Calculated properties

When NTiZr2 (space group P63/mmc) is calculated with PET-OMat-S (machine-learned potential) (remark: without LO-TO splitting), the top zone-centre optical mode is 461 cm⁻¹.
We ran PBEsol on AlNOZn (space group Pca21) (remark: without LO-TO splitting) and found that its top zone-centre optical mode is 742 cm⁻¹.